Computed values

We ran r²SCAN+rVV10 on orthorhombic LuSCl (space group #59) and found that its crystallographic density Dx is 5.35 g/cm^3 and its cohesive energy per atom is 5.47 eV atom⁻¹.